Simulation summary

gaseous BO(OH), name: hydroxooxoboron by ωB97X-D3(BJ) => shortest B-O distance (center to ligand) 1.213 Å, longest B-O distance (center to ligand) 1.328 Å, O-B-O angle 178 degrees
gaseous B(OEt)2, name: diethoxoboron by ωB97X-D3(BJ) => shortest B-O distance (center to ligand) 1.344 Å, longest B-O distance (center to ligand) 1.354 Å, O-B-O angle 124 degrees